Computed values

PZT 50/50 (space group P4/mmm, #123), 2.5 GPa by DFT-PBEsol -> a-axis length 5.660 Å, c lattice constant 4.041 Å, D_calc 8.332 g/cc, average nearest-neighbor distance ⟨dNN⟩ 2.139 Å, minimum first-shell distance around Pb 2.830 Å, largest Pb–ligand distance in the first coordination shell 2.845 Å
Mn2Fe3PdNi4 (space group P4mm, #99), uniaxial strain ε = +0.5% along [110] by DFT-PBE -> a-axis length 2.653 Å, c lattice constant 17.45 Å, D_calc 8.360 g/cc, average nearest-neighbor distance ⟨dNN⟩ 2.530 Å, minimum first-shell distance around Fe 2.506 Å, largest Fe–ligand distance in the first coordination shell 2.687 Å
CaCdO2 (space group P4/mmm, #123), +3.6% (001) biaxial strain by DFT-PBE -> a-axis length 3.521 Å, c lattice constant 4.676 Å, D_calc 5.286 g/cc, average nearest-neighbor distance ⟨dNN⟩ 2.338 Å, minimum first-shell distance around O 2.338 Å, largest O–ligand distance in the first coordination shell 2.489 Å
SrPbTi2O6 (space group I-42m, #121), -1% (001) biaxial strain by DFT-PBEsol -> a-axis length 5.462 Å, c lattice constant 7.906 Å, D_calc 6.850 g/cc, average nearest-neighbor distance ⟨dNN⟩ 2.085 Å, minimum first-shell distance around Sr 2.617 Å, largest Sr–ligand distance in the first coordination shell 2.918 Å
Y2ScInN4 (space group R3m, #160), +1% (11-20) biaxial strain by DFT-PBE -> a-axis length 3.408 Å, c lattice constant 32.93 Å, D_calc 5.967 g/cc, average nearest-neighbor distance ⟨dNN⟩ 2.365 Å, minimum first-shell distance around Sc 2.298 Å, largest Sc–ligand distance in the first coordination shell 2.400 Å
TaVS5 (space group Pm, #6), 0.5 GPa by DFT-PBE -> a-axis length 4.613 Å, b lattice parameter 4.404 Å, c lattice constant 7.504 Å, D_calc 4.278 g/cc, average nearest-neighbor distance ⟨dNN⟩ 2.315 Å, minimum first-shell distance around S 2.215 Å
GdNi2GaSi2 (space group Cmcm) by PBE+U -> a-axis length 9.839 Å, b lattice parameter 7.472 Å, c lattice constant 5.014 Å
GeSc2Se2Te2 (space group I-4m2, #119), -1.2% (001) biaxial strain by DFT-r2SCAN -> a-axis length 5.708 Å, c lattice constant 11.03 Å, D_calc 5.321 g/cc, average nearest-neighbor distance ⟨dNN⟩ 2.781 Å, minimum first-shell distance around Ge 2.822 Å, largest Ge–ligand distance in the first coordination shell 2.856 Å
Al3P2As (space group P3m1, #156), uniaxial strain ε = +0.5% along [0001] by DFT-PBE -> a-axis length 3.934 Å, c lattice constant 19.51 Å, D_calc 2.767 g/cc, average nearest-neighbor distance ⟨dNN⟩ 2.411 Å, minimum first-shell distance around P 2.400 Å, largest P–ligand distance in the first coordination shell 2.404 Å
In2Al2N3As (space group Cm, #8), uniaxial strain ε = -2.4% along [010] by DFT-PBEsol -> a-axis length 11.31 Å, b lattice parameter 3.436 Å, c lattice constant 6.292 Å, D_calc 5.488 g/cc, average nearest-neighbor distance ⟨dNN⟩ 2.025 Å, minimum first-shell distance around Al 1.871 Å
FeCoNi (space group P2/m, #10), uniaxial strain ε = +1.6% along [001] by DFT-PBE -> a-axis length 4.345 Å, b lattice parameter 2.494 Å, c lattice constant 6.240 Å, D_calc 8.520 g/cc, average nearest-neighbor distance ⟨dNN⟩ 2.494 Å, minimum first-shell distance around Fe 2.494 Å
SnPbSTe (space group R3m), at 3 GPa by rev-vdW-DF2 -> a-axis length 4.279 Å, c lattice constant 20.82 Å, D_calc 7.329 g/cc, average nearest-neighbor distance ⟨dNN⟩ 2.952 Å, largest Pb–ligand distance in the first coordination shell 3.164 Å, relative change in volume ΔV/V0 -5.440 %